DFT results

Compound; Space group; Case; Method; Remark; Result
monoclinic hafnia; P2_1/c, monoclinic; Ti at an interstitial site (Ti_i), net spin 1 μB at charge -1 and 0 μB at charge -2; r2SCAN; "one charge would lose its carrier to a band; such values missed their lab check"; "lattice relaxation energy in charge state -1, starting from the relaxed structure of charge state -2 0.59 eV; Huang–Rhys S of the final charge state -1 after a vertical transition at the geometry of charge state -2 17; effective vibrational energy ħΩ of the charge -1 state along the -1/-2 configuration coordinate 24 meV; lattice relaxation energy in charge state -2, starting from the relaxed structure of charge state -1 0.55 eV; Huang–Rhys S of the final charge state -2 after a vertical transition at the geometry of charge state -1 15; effective vibrational energy ħΩ of the charge -2 state along the -1/-2 configuration coordinate 22 meV"
beta-silicon nitride; P6_3/m, hexagonal; Zr replacing Si (Zr_Si), net spin 0 μB at charge 0 and 1 μB at charge -1; HISS; such values missed their lab check; "lattice relaxation energy in charge state 0, starting from the relaxed structure of charge state -1 0.91 eV; Huang–Rhys S of the final charge state 0 after a vertical transition at the geometry of charge state -1 18; effective vibrational energy ħΩ of the charge 0 state along the 0/-1 configuration coordinate 44 meV; lattice relaxation energy in charge state -1, starting from the relaxed structure of charge state 0 0.82 eV; Huang–Rhys S of the final charge state -1 after a vertical transition at the geometry of charge state 0 16; effective vibrational energy ħΩ of the charge -1 state along the 0/-1 configuration coordinate 42 meV"